First-principles data

A surface Ru atom (bonded to 9 Ru, and to I of the adsorbate; level with the adsorbate-free surface's top heavy atom; one of 8 alike) beside intact adsorbed HfI4 on clean (0001) surface of ruthenium (coverage 0.99 × 10¹⁴ cm⁻²) was studied in RPBE ΔSCF on r2SCAN+rVV10 geometries (remark: its lab check passed, but had no case like this; partly dissociated, with a bond stretched by over 18%), where its binding energy of the Ru 3d5/2 photoemission line (zero at the Fermi level, calibrated using one measured line) equals 279.67 eV and its Ru 3d5/2 CLS relative to the substrate component equals -0.32 eV.

Within RPBE ΔSCF on r2SCAN+rVV10 geometries, a surface Ru atom (bonded to H, 6 Al and 4 Ru; 0.1 Å above the adsorbate-free surface's top heavy atom) beside reacted SiH2(NMe2)2 (split into C4H12N2Si (on Al and Ru) and 2 × H (on Ru)) on clean RuAl(110) (coverage 1.00 × 10¹⁴ cm⁻²) (remark: its lab check passed, but had no case like this; its calibration, in a metal, may not carry over; other products may be lower) is found to have a binding energy of the Ru 3d5/2 photoemission line (zero at the Fermi level, calibrated using one measured line) of 278.64 eV.